{"compound": "Ca2NH", "space_group": "Fd-3m", "system": "(110) surface, 8.8 Å film", "method": "GGA-PBEsol", "surface energy per unit area [J m⁻²]": 1.3}
{"compound": "trigonal PtPdTe3Se", "space_group": "P3m1, #156", "system": "2D form, 3-layer stack", "method": "r2SCAN+D3(BJ)", "DOS within ~0.2 eV of E_F [states/eV per atom]": 0.428}
{"compound": "rhombohedral ordered InP0.25As0.75", "space_group": "R-3m, #166", "system": "(11-20) facet, film thickness 5.9 Å", "method": "HSE", "remark": "doubtful: it includes the strain energy of another functional's geometry", "surface energy per unit area [J m⁻²]": 0.7}
{"compound": "tetragonal Cu2MnGeSe4", "space_group": "I-42m, #121", "system": "cobalt dopant on a copper site, substituted fraction x = 1/8", "method": "PBEsol+DMFT", "largest lasting magnetic moment of any d shell in the paramagnetic regime [μB]": 4.343, "largest instantaneous d-shell magnetic moment [μB]": 4.399}